DFT results

## Li2SnSe3 in Imm2, #44
SevenNet-0 (machine-learned potential) results
remark: without LO-TO splitting
highest zone-center phonon: 295 cm-1

## ZnYSn2 in I4/mmm, #139
hybrid DFT (HSE06) results
remark: without LO-TO splitting
highest zone-center phonon: 179 cm-1

## Ti4CuZn in P4/mmm
MACE-MPA-0 (machine-learned potential) results
remark: without LO-TO splitting
highest zone-center phonon: 260 cm-1

## BaMgAl3 in I-4m2, #119, +2% uniaxial strain along [100], other dimensions held
hybrid DFT (HSE06) results
remark: without LO-TO splitting
highest zone-center phonon: 311 cm-1